DFT results

trigonal SnSSe in P3m1 was studied in HSE06@PBE, where its calculated minimum direct band gap equals 1.560 eV. Within optB88-vdW, orthorhombic Cd$_3$CoSe$_3$S in Amm2 is found to have a largest on-site spin moment of 2.444 Bohr magnetons. A neutral Pd-on-Pt antisite defect (site 2 of 2) in triclinic PtPdSe$_2$S$_2$ in P-1 (24-atom cell) was studied in rev-vdW-DF2, where its mean radial displacement of the defect's first coordination shell (positive outward) equals 0.011 angstrom and its maximum host-atom displacement equals 0.029 angstrom. The (1 1 0) surface of rock-salt RbH in Fm-3m (8.4 Å film) was studied in optB86b-vdW, where its surface energy γ equals 0.35 J/m². tetragonal CuBiOTe in P4/nmm was studied in PBE+rVV10L, where its calculated band gap equals 0.00 eV. In experiments on CuBiOTe (P4/nmm), the band gap is 0.4 eV (approximate value). Within DFT-r2SCAN, a neutral H interstitial in ScF3 in Pm-3m (32-atom cell) is found to have a calculated largest E$_g$ near the Fermi energy of 4.857 eV and a calculated energy separation between the highest filled and lowest empty states of 4.857 eV. Within PET-OMat-S (machine-learned potential), Cl substituting for Te (next to 3 Mg and 1 Zn) in trigonal ordered Mg$_{0.5}$Zn$_{0.5}$Te in P3m1 (1 in 18) is found to have a substitutional energy of -0.80 eV. Within HSE06@PBE, the (1 0 0) surface of t-ZrO$_2$ (9.0 Å film) is found to have a calculated band gap of 4.90 eV. Measurements on bulk ZrO2 (tetragonal, P42/nmc) find a band gap of 5.8 eV. The (10-10) surface of GaN (8.4 Å film) was studied in PBE0@PBE, where its calculated minimum direct band gap equals 3.343 eV. Experiment gives bulk GaN (hexagonal, P63mc) a band gap of 3.5 eV (0 K). Within DFT-PBE, the (1 0 0) surface of orthorhombic TiTaS$_2$ in Imm2 (6.6 Å film) is found to have a mean NN distance of 2.432 angstrom, a slab thickness d between the centres of the outermost atoms of 5.230 angstrom and a closest atom–atom distance of 2.382 angstrom. Within PBE0, Sb substituting for Si in tetragonal ordered BeSi$_{0.5}$Ge$_{0.5}$As$_2$ in I-4 (1 in 5) (remark: doubtful) is found to have a total spin magnetic moment of the cell of 0.002 Bohr magnetons and a largest on-site spin moment of 0.000 Bohr magnetons. Within DFT (LDA), the (11-20) surface of trigonal HfMoCN in P3m1 (7.4 Å film) is found to have a mean NN distance of 2.082 angstrom, a slab thickness d between the centres of the outermost atoms of 6.026 angstrom and a closest atom–atom distance of 1.971 angstrom.